DFT results

Crystal & Symmetry & Case & Functional & Remark & Result \\
\hline
Sn$_{2}$GeSi & Pm, #6 & - & MACE-MPA-0 (machine-learned potential) & - & lowest optical phonon frequency at Γ (imaginary shown as negative) 34.96 cm⁻¹ \\
TiSiC$_{2}$ & P3m1, #156 & ordered P3m1 structure with 38% unlike-atom pairs & rev-vdW-DF2 & doubtful: it includes the strain energy of another functional's geometry & enthalpy of formation -0.16 eV/atom \\
HgZn2Te3 & P63mc & - & PBE+D3(BJ) & - & enthalpy of formation -0.26 eV/atom \\
La$_{2}$ScGaO$_{6}$ & P4/mmm, #123 & - & DFT-PBE & - & lowest optical phonon frequency at Γ (imaginary shown as negative) -120.7 cm⁻¹ \\
Zr$_{3}$Ti$_{4}$N$_{7}$ & R3m, #160 & - & MACE-MPA-0 (machine-learned potential) & - & atomic volume 10.7 Å3/atom \\
ScLuO$_{3}$ & P3m1, #156 & - & DFT-PBEsol & - & unit cell dimension a 3.453 angstrom; c-axis length 5.591 angstrom; ρ 7.707 g/cm3; mean nearest-neighbour distance 2.137 angstrom; shortest bond length from Sc to its first coordination sphere 2.044 angstrom; longest center-to-vertex distance in the Sc coordination polyhedron 2.100 angstrom \\
CdInAlO4 & R3m & +0.75% biaxial strain in the (0001) plane & DFT-PBEsol & - & atomic volume 12.4 Å3/atom \\
Mg$_{3}$CdS$_{4}$ & P$\bar{6}$m2, #187 & constrained to the Mg$_{3}$ZnS$_{4}$ lattice & DFT-PBEsol & - & mean nearest-neighbour distance 2.437 angstrom; mean distance d$_{avg}$ of the 5 nearest atoms from the Cd site 2.551 angstrom \\
CuIn$_{5}$S$_{4}$Se$_{4}$ & Cmm2, #35 & uniaxially strained by -4.5% along [010] & DFT-r2SCAN & - & unit cell dimension a 7.974 angstrom; lattice parameter b 7.829 angstrom; c-axis length 11.62 angstrom; ρ 4.953 g/cm3; mean nearest-neighbour distance 2.459 angstrom; shortest bond length from In to its first coordination sphere 2.448 angstrom \\
Mo$_{2}$SSe$_{3}$ & P3m1, #156 & uniaxially strained by +3.6% along [0001] & PBE+D3(BJ) & - & electron effective mass m* 0.69 m_0 \\
Zr$_{2}$Br$_{5}$Cl$_{3}$ & P1, #1 & (010)-plane biaxial strain: +1.2% & DFT (LDA) & - & total energy per atom referenced to zero strain 0.947 meV/atom; average in-plane stress (tensile positive) 0.431 GPa \\
PbGeO2 & Cmc21 & - & rev-vdW-DF2 & - & atomic volume 16.5 Å3/atom \\
VTaO$_{4}$ & I$\bar{4}$m2, #119 & (110)-plane biaxial strain: -1% & DFT-PBE & - & near-Fermi-level density of states (DOS, window half-width ≈ 0.2 eV) 0.408 states/eV per atom; spin polarization near the Fermi level 90.40 %; largest local spin magnetic moment μ$_{spin}$ 2.032 μB \\
MgZn$_{5}$O$_{6}$ & R3, #146 & - & DFT-PBEsol & doubtful & static dielectric constant κ 9.2 \\
cubic perovskite BaTiO$_{3}$ & - & (001)-plane biaxial strain: +0.8% & rigid-ion Morse (force field) & - & total energy per atom referenced to zero strain 1.038 meV/atom; average in-plane stress (tensile positive) 1.603 GPa \\
Ba$_{2}$ZrSnO$_{6}$ & P4/mmm, #123 & - & MACE-MPA-0 (machine-learned potential) & - & incompressibility 138 GPa \\
KLaTi$_{2}$O$_{6}$ & I$\bar{4}$2m, #121 & - & DFT-PBEsol & - & atomic volume 11.8 Å3/atom \\
TaPtSe$_{2}$Te$_{2}$ & P3m1, #156 & - & DFT-r2SCAN & - & near-Fermi-level density of states (DOS, window half-width ≈ 0.2 eV) 0.444 states/eV per atom \\
LaZnPO & P4/nmm, #129 & (100)-plane biaxial strain: -0.5% & PET-OMAD-S (machine-learned potential) & - & total energy per atom referenced to zero strain 0.345 meV/atom; average in-plane stress (tensile positive) -0.632 GPa \\
NiCuIn3 & P3m1 & - & DFT-PBEsol & - & unit cell dimension a 4.437 angstrom; c-axis length 5.270 angstrom; ρ 8.626 g/cm3; mean nearest-neighbour distance 2.624 angstrom; shortest bond length from Cu to its first coordination sphere 2.627 angstrom; longest center-to-vertex distance in the Cu coordination polyhedron 2.956 angstrom \\
Pt2CoRuSi8 & P4mm, #99 & - & DFT-PBEsol & - & ρ 7.286 g/cm3; mean nearest-neighbour distance 2.390 angstrom; unit cell dimension a 3.884 angstrom; c-axis length 11.71 angstrom; mean distance d$_{avg}$ of the 8 nearest atoms from the Pt site 2.487 angstrom \\
BaCd$_{2}$Sb$_{2}$ & P$\bar{3}$m1, #164 & - & r2SCAN+D4 & - & calculated minimum direct energy gap 0.306 eV \\
HgZn$_{2}$SeTe$_{2}$ & I$\bar{4}$m2, #119 & - & Stillinger-Weber (force field) & - & C44 27.55 GPa; Poisson's ratio (Hill) 0.336; longitudinal sound velocity v$_{l}$ (polycrystalline) 3.565 km s⁻¹; S-wave velocity of the polycrystalline material 1.772 km s⁻¹; Debye temperature from elastic wave velocities 194.9 K \\
Al3S4 & Fd-3m & - & DFT-PBEsol & - & unit cell dimension a 9.995 angstrom; ρ 2.783 g/cm3; mean nearest-neighbour distance 2.330 angstrom; shortest bond length from Al to its first coordination sphere 2.291 angstrom; longest center-to-vertex distance in the Al coordination polyhedron 2.428 angstrom \\